Simulation summary

HfZr2Ni4Ge2Si2 (Immm, No. 71)
functional: HSE
calculated Eg: 0.00 eV